Si3Ge (P-4m2) with C on 1.56% of the Ge sites (1.9×10²⁰ cm⁻³), ordered alloy, periodic array of neutral dopants, at the undoped r2SCAN lattice, no spin-orbit coupling by LAK on r2SCAN geometries (remark: not checked against measurements) -> valence-band shift ΔEv relative to the undoped crystal, aligned at the host cores -0.003 eV, unfolded spectral weight of the valence band maximum 98 %, carbon character of the valence band edge 0.3 %, shift of the conduction band minimum on doping, referenced to the host atomic cores 0.000 eV, Bloch spectral weight of the CB edge 98 %, C character of the CBM 0.6 %
4H-SiC (space group P6₃mc) in which V replaces 6.25% of the Si atoms (3.0×10²¹ cm⁻³), periodic array of neutral dopants, site beside 4 C (quasi-cubic), at the undoped r2SCAN lattice, no spin-orbit coupling by LAK on r2SCAN geometries (remark: not checked against measurements) -> valence-band shift ΔEv relative to the undoped crystal, aligned at the host cores -0.145 eV, unfolded spectral weight of the valence band maximum 84 %, vanadium character of the valence band edge 1.1 %, exchange splitting of the valence band maximum (minority minus majority spin) 0.002 eV, shift of the conduction band minimum on doping, referenced to the host atomic cores -0.084 eV, Bloch spectral weight of the CB edge 75 %